At the r2SCAN+rVV10 level, Cs6PdS2 (space group P-31m) shows a heat of formation of -0.72 eV atom⁻¹.
According to r2SCAN meta-GGA, RhBO₃ (space group R3̄c) has a heat of formation of -1.76 eV atom⁻¹.
According to r2SCAN meta-GGA, ZnInAlO4 (space group P2/m) has a heat of formation of -2.30 eV atom⁻¹.
According to r2SCAN meta-GGA, ScMg₂Al₂₀ (space group Amm2) has a heat of formation of -0.06 eV atom⁻¹.